Computed values

Ta2O5 etching in water (cluster TaO(OH)2-OTaO(OH)2, Ta-O bond broken by 2 HF) (microsolvated by 3 additional H2O, c(preassociated etchant) = 1 mol/L, entering ligand first adds to the metal center) was studied in ωB97M-V/SMD//B3LYP-D4 (remark: this method missed its lab check; the change with temperature is unreliable; the metal has fewer neighbors than in many solids, so may react far more easily than its film; the metal may hold too few waters; ωB97M-V's barriers on metals are below measured ones; forms with a further bridge, which can be much lower, were left out), where its Gibbs energy barrier at 80 °C (largest rise from the reactants or any minimum reached first) equals 75.0 kJ/mol and its log10 of the Eyring rate per bond in s⁻¹ (80 °C, 1 mol/L of preassociated etchant) equals 1.8. Within DFT-r2SCAN, a Ga atom (bonded to 4 O; 3.36 Å from the defect) at interstitial H (charge +1; as a hydroxyl; nearest metals Ga at 2.3 Å, Ga at 2.5 Å, In at 3.2 Å, Ga at 3.4 Å and In at 3.5 Å) in non-crystalline InGaZnO4 formed by cooling at 270 kelvin per picosecond (remark: not checked against measurements; a learned potential made the glass; includes a lasting rearrangement of the glass; without the cell's charged background, about 0.2 eV higher per unit of positive charge; with the core hole its sign may differ) is found to have an initial-state Ga 1s binding-energy shift (relative to its element's mean in the defect-free film) of -0.01 eV and an initial-state Ga 1s binding-energy shift (relative to the same atom without the defect) of 0.02 eV. Within unimolecular rate theory on CCSD(T)//PBE0-D3(BJ), gaseous MoO2F2 (10 Pa mixed with 100 Pa of N2) (remark: the same calculation in ωB97M-V missed its lab check on main-group rates) is found to have a log10 of an upper bound on the total one-step unimolecular decomposition rate in s⁻¹ (100 °C) of -57.7, a log10 of an upper bound on the total one-step unimolecular decomposition rate in s⁻¹ (200 °C) of -42.1, a log10 of an upper bound on the total one-step unimolecular decomposition rate in s⁻¹ (300 °C) of -32.1 and a log10 of an upper bound on the total one-step unimolecular decomposition rate in s⁻¹ (400 °C) of -25.1. silicon–bromine bond cleavage by HF in aqueous media on a halogen-etched silicon surface modeled as a Si(SiH3)3–Br cluster (no further explicit waters, etchant at 1 mol/L, direct path with no adduct) was studied in ωB97M-V/C-PCM//B3LYP-D4 (remark: this method missed its lab check; the change with temperature is unreliable), where its log10 of the Eyring rate per bond in s⁻¹ (80 °C, 1 mol/L of etchant) equals -9.8. Within r²SCAN+rVV10, an initially uncovered monoclinic-phase HfO2 (-111) facet following adsorption of 6.9 HBr per square nanometre (1.31 nm^2 surface supercell) (remark: a rebuilt layer, which a real surface needn't reach; from a provisional projection) is found to have a mean Br-Hf ICOHP (added Br bonded to 2 Hf) of -3.12 eV and a mean Br-Hf bond order ICOBI (added Br bonded to 2 Hf) of 0.52. the reaction cyclo[CH(SiH3)CHCHCHCH]* → (Cp)* + SiH3* on Si/Ti-terminated C54-TiSi2(131) (axes a < b < c) was studied in RPBE//rev-vdW-DF2, where its activation barrier from the adsorbed reactant equals 0.58 eV and its energy of the transition state relative to the gas-phase reactant equals -0.08 eV. The reaction O-SiH2I* + OH → O-SiH2(OH)* + I (ligand's substitution by a radical; following O-H* + SiH2I2 → O-SiH2I* + HI; the grafted Si is bonded to one O of the surface) on α-cristobalite SiO2(101) with 4.9 single silanols per nm² (1.63 nm² cell) was studied in HSE06-D3(BJ)//r²SCAN+rVV10 with a ωB97M-V cluster correction (remark: not checked against measurements; no saddle was found), where its overall barrier (largest rise from any state to a later one, desorption included) equals 0.24 eV. Within optB88-vdW//rev-vdW-DF2, the reaction N(CH3)2* → CH3NCH2* + H* on Co/Si-terminated CoSi(100) (remark: the same calculation in rev-vdW-DF2 missed its lab check) is found to have an activation barrier from the adsorbed reactant of 0.90 eV. monoclinic (P21/c) HfO2 with Ce on 12.5% of the cation sites, with the dopants filling adjacent cation planes in turn, normal to the polar phase's a axis (stress-free, Hf28Ce4O64 cell) was studied in DFT-r2SCAN, where its mean static permittivity (at fixed strain) equals 19.5, its lowest principal static permittivity (at fixed strain) equals 16.3, its middle principal static permittivity (at fixed strain) equals 20.1 and its highest principal static permittivity (at fixed strain) equals 22.1. SiH3SiH2 adsorbed on Si-terminated ZrSi2(021) (axes c < a < b) was studied in rev-vdW-DF2, where its net Bader charge on the adsorbate equals -0.30 e, its work function change on adsorption (one adsorbate per 0.92 nm²) equals -0.34 eV and its highest harmonic wavenumber of the adsorbate equals 2150 cm-1. Within transition-state theory on rev-vdW-DF2//r²SCAN+rVV10, the reaction SiMe(NMe2)3 → SiMe(NMe2)2* + NMe2* (SiMe(NMe2)3 = tris(dimethylamino)(methyl)silane) on clean tungsten (110) surface (surface cell area 1.13 nm², p = 10 Pa) (remark: this method missed its lab check on sticking probabilities) is found to have a log10 of the net rate per site in s⁻¹, ignoring competing reactions (150 °C) of 4.3, a log10 of the net rate per site in s⁻¹, ignoring competing reactions (250 °C) of 4.2, a log10 of the net rate per site in s⁻¹, ignoring competing reactions (350 °C) of 4.2 and a log10 of the net rate per site in s⁻¹, ignoring competing reactions (450 °C) of 4.1. Within rev-vdW-DF2, the reaction H2O* + I* → HI* + OH* on Si-terminated hexagonal MoSi2(10-11) is found to have a O-H distance in the transition state (breaking bond) of 1.32 Å, a H-I distance in the transition state (forming bond) of 1.85 Å, a magnitude of the transition state's imaginary frequency (rigid slab) of 650 cm-1, a net Bader charge on the adsorbate in the transition state of -0.64 e and a zero-point correction to the forward barrier of -0.16 eV. Within DFT-r2SCAN, an O atom (bonded to 3 In and 1 Ga; 2.71 Å from the defect) at an O vacancy holding two H (charge +2; as one H on metal and a hydroxyl; the missing O was bonded to 1 In and 2 Ga; nearest metals Ga at 1.7 Å, Ga at 2.2 Å, In at 2.4 Å, In at 3.2 Å and Ga at 3.4 Å) in amorphous ternary oxide containing indium and gallium in a mole ratio of 3 to 1 (remark: not checked against measurements; a learned potential made the glass; includes a lasting rearrangement of the glass; without the cell's charged background, about 0.2 eV higher per unit of positive charge; with the core hole its sign may differ) is found to have an initial-state O 1s binding-energy shift (relative to its element's mean in the defect-free film) of 0.77 eV and an initial-state O 1s binding-energy shift (relative to the same atom without the defect) of 0.04 eV. the first transition state in the aqueous cleavage of the Si-Si bond of SiH2(SiH3)-SiH3 (a cluster model of silicon) by F⁻ with NH4⁺ (3 further explicit waters, etchant at 1 mol/L, its parts already together, associative path; at this point: Si-F forms) was studied in B3LYP-D4/C-PCM, where its Si-Si distance (bond to the leaving group) equals 2.340 Å, its magnitude of the imaginary frequency equals 96 cm-1, its Si-F distance (forming bond) equals 2.224 Å and its angle between the forming bond and the bond to the leaving group equals 86 degrees. oxygen interstitial close to the amorphous HfO2/amorphous InGaZnO4 interface (0.5 Å into the amorphous HfO2 from interface 1, bonded to 1 Hf + 1 O + 1 Zn at charge 0, bonded to 1 Hf + 1 In + 1 Zn at charge -2) was studied in DFT-r2SCAN (remark: one site in one model; includes a wider rearrangement of the stack; not converged with the cell's size; its depth differs with its charge; the same calculation in HSE06 missed its lab check), where its transition level above valence band of amorphous InGaZnO4 (0/-2) equals 1.14 eV. Within r²SCAN-D4//PBE0-D3(BJ), the gas-phase reaction Ga(NHMe)3 → GaH(NHMe)2 + HN=CH2 (remark: not checked against measurements) is found to have a reaction enthalpy at 298 K of 125.0 kJ/mol. Antimony at the gallium position in GaP (dopant-favourable growth limit, (Δμ_Sb, Δμ_Ga) = (0, -1.05) eV with respect to the elements) was studied in r²SCAN with HSE06 band edges (remark: the defect may not keep this charge in a larger cell; not checked against measurements), where its formation energy with Fermi level at valence band top (charge -3) equals 9.59 eV. gaseous ReO3(NH2) (name: amidotrioxorhenium) was studied in ωB97M-V//ωB97X-D3(BJ) (remark: not checked against measurements), where its vertical ionization energy equals 11.20 eV, its adiabatic ionization energy equals 10.88 eV and its adiabatic electron affinity equals 1.53 eV. the gas-phase electron–MoCl3I collision process yielding the MoCl3⁺ fragment ion, a neutral I atom and 2 free electrons was studied in PBE0-D3(BJ)//ωB97X-D3(BJ) (remark: not checked against measurements), where its thermochemical threshold energy at 0 K equals 11.17 eV. Within scalar-relativistic r²SCAN, an isolated Ne⁰–Fe⁰ atom pair (putative electronic ground state) is found to have a highest occupied orbital energy (0.15 Å apart) of -5.81 eV, a highest occupied orbital energy (0.2 Å apart) of -5.72 eV, a highest occupied orbital energy (0.25 Å apart) of -5.85 eV, a highest occupied orbital energy (0.3 Å apart) of -6.04 eV, a highest occupied orbital energy (0.35 Å apart) of -4.86 eV and a highest occupied orbital energy (0.4 Å apart) of -5.86 eV. single Pt atom on unsupported 1H-phase MoSe2 monolayer with one substitutional O at an upper-face Se site was studied in rev-vdW-DF2 on r²SCAN+rVV10 geometries (remark: the same calculation in r2SCAN+rVV10 missed its lab check), where its binding energy (at its deepest site, against the free atom, positive if bound) equals 2.97 eV, its energy relative to the free atom (at the transition state for passing through) equals -0.63 eV, its energy relative to an adatom on the pristine sheet (at its deepest site) equals -0.02 eV and its energy relative to an adatom on the pristine sheet (at the transition state for passing through) equals 2.31 eV. monoclinic (P21/c) Hf0.5Zr0.5O2 with Ca on 3.12% of the cation sites and compensating vacancies on 1.56% of the O sites (clamped to the polar phase's (001) plane at +2% biaxial strain, in its own lowest orientation, one quasi-random Zr16Hf15CaO63 cell) was studied in DFT (LDA) (remark: not checked against measurements), where its shortest edge of the pseudocubic cell equals 5.101 Å, its middle edge of the pseudocubic cell equals 5.102 Å and its longest edge of the pseudocubic cell equals 5.303 Å. The reaction Si-H + HF → Si-F + H2 of one molecule with one Si-H bond in a-SiC:H (42 at.% H, Si40C44H60) (cleavage of one 1.5 Å bond chosen for a low-lying product, between an attacked Si bonded to 1 H and 3 C and a leaving H bonded to 1 Si) was studied in rev-vdW-DF2 on r²SCAN+rVV10 geometries (remark: not checked against measurements; the glass is a bond-switching model), where its energy of the molecule beside the bond before it reacts (relative to the free gas and the empty glass) equals -0.38 eV. Within one-shot HSE06 on r²SCAN+rVV10 orbitals and geometries, a substrate-free Hf0.5Zr0.5O2 film 5 cation layers thick, cut parallel to the (101) plane of the tetragonal P42/nmc crystal (3.6 x 3.6 x 5.2 Å reference cell for hkl, interleaved Hf and Zr planes, top and bottom surfaces each with 2 H2O adsorbed per 45 Å² cell) (remark: this method missed its lab check; it may have no barrier to the lower form; sensitive to the arrangement of H; only metastable; the k-mesh can miss a band edge) is found to have an ionisation energy (from the bulk band edge, face with the higher vacuum level) of 7.99 eV and an ionisation energy (from the bulk band edge, face with the lower vacuum level) of 7.57 eV.